{"formula": "K2GaBiO4 (potassium gallium bismuth oxide)", "sg": "P2/m", "xc": "vdW-DF3-opt2", "remark": "without LO-TO splitting", "highest zone-center phonon frequency [cm-1]": 484}
{"formula": "HgSnBiP (mercury tin bismuth phosphide)", "sg": "I2_12_12_1", "case": "keeping the HgSnBiAs lattice", "xc": "DFT (r2SCAN)", "remark": "without LO-TO splitting", "highest zone-center phonon frequency [cm-1]": 265}